BeZn₇S₅Se₃ (P3m1) / PET-OMat-S+D3(BJ) (machine-learned potential) / enthalpy of formation: -0.80 eV/atom
Sr₂LaHfO₆ (C2/m) / r²SCAN / enthalpy of formation: -3.20 eV/atom
LaInS₂ (R3̄m) / vdW-DF3-opt2 / enthalpy of formation: -1.38 eV/atom
MgAgO₂ (Cmmm) / HSE06 (remark: doubtful: it includes the strain energy of another functional's geometry) / enthalpy of formation: -1.19 eV/atom
MoPt5 (Cmmm) / PET-OMat-S (machine-learned potential) / enthalpy of formation: -0.22 eV/atom
Hf2ZrTiO8 (Cmmm) / GGA-PBEsol / enthalpy of formation: -3.46 eV/atom
Ga₂AlPAs₂ (P3m1) / HSE06 (remark: doubtful: it includes the strain energy of another functional's geometry) / enthalpy of formation: -0.54 eV/atom
Au₄In₇Pd (P4̄3m) / OFR2 / enthalpy of formation: -0.24 eV/atom
TaRh₂ (Cmmm) / r²SCAN / enthalpy of formation: -0.63 eV/atom
KNa₂InCl₆ (R3̄) / GGA-PBEsol / enthalpy of formation: -1.61 eV/atom
Sc₃CoIn₂ (P4/mmm) / BLYP / enthalpy of formation: -0.40 eV/atom
SrZrF₆ (strontium hexafluorozirconate) (P312) / r²SCAN / enthalpy of formation: -4.10 eV/atom